{"formula": "TiRhPdCu", "sg": "Pmmm", "xc": "vdW-DF3-opt1", "E_form [eV/atom]": -0.58}
{"formula": "CaMg2PAs", "sg": "P3m1", "xc": "PET-OMat-S (machine-learned potential)", "E_form [eV/atom]": -0.95}
{"formula": "SrCo2As2", "sg": "I4/mmm", "xc": "PBEsol", "E_form [eV/atom]": -0.65}
{"formula": "CuTi2As3", "sg": "P-4m2", "xc": "LDA", "E_form [eV/atom]": -0.63}
{"formula": "Ba3OTe2", "sg": "P-3m1", "xc": "r²SCAN", "E_form [eV/atom]": -2.15}
{"formula": "HfRhPtSi", "sg": "I-4m2", "xc": "vdW-DF3-opt1", "E_form [eV/atom]": -0.82}
{"formula": "ZnHfO3", "sg": "R3c", "xc": "HSE06", "E_form [eV/atom]": -2.73}
{"formula": "ScNb2B6", "sg": "P6/mmm", "xc": "LDA", "E_form [eV/atom]": -0.94}
{"formula": "SrAl2Si2O8", "sg": "P-3", "xc": "PBEsol", "E_form [eV/atom]": -3.05}
{"formula": "Ga3BP4", "sg": "P-4m2", "xc": "PBEsol", "E_form [eV/atom]": -0.26}
{"formula": "BaSrMg4Cu4", "sg": "Cmmm", "xc": "PBEsol", "E_form [eV/atom]": -0.03}
{"formula": "WRuCu2", "sg": "I-4m2", "xc": "PBEsol", "E_form [eV/atom]": 0.17}
{"formula": "Rb2CaMgAs2", "sg": "P-4m2", "xc": "PET-OMat-S (machine-learned potential)", "E_form [eV/atom]": -0.74}
{"formula": "Li6Br2ICl3", "sg": "P1", "xc": "r²SCAN", "E_form [eV/atom]": -1.88}
{"formula": "Zr3PtS4Se2Te2", "sg": "P1", "xc": "HSE06+D3(BJ)", "E_form [eV/atom]": -1.26}
{"formula": "LuSc3N4", "sg": "P-43m", "xc": "r²SCAN", "E_form [eV/atom]": -1.84}
{"formula": "ZrTeSe2S2", "sg": "P-1", "xc": "rVV10", "E_form [eV/atom]": -0.74}
{"formula": "SrFeIrSe6", "sg": "P312", "xc": "HSE06", "remark": "doubtful", "E_form [eV/atom]": -0.58}
{"formula": "Ca2PbS3", "sg": "P-3m1", "xc": "HSE06", "E_form [eV/atom]": -1.70}
{"formula": "Ba4PIBr4", "sg": "Cm", "xc": "r²SCAN", "E_form [eV/atom]": -2.26}
{"formula": "MgSc2HfN4", "sg": "P2/m", "xc": "HSE06", "E_form [eV/atom]": -1.85}
{"formula": "Sn2GeSi", "sg": "P-4m2", "xc": "SOGGA", "E_form [eV/atom]": 0.09}
{"formula": "Ru3PdAl4", "sg": "Im-3m", "xc": "LAK", "remark": "doubtful: it includes the strain energy of another functional's geometry", "E_form [eV/atom]": -0.81}
{"formula": "BaMgTe2", "sg": "Cmcm", "xc": "PBEsol", "E_form [eV/atom]": -1.27}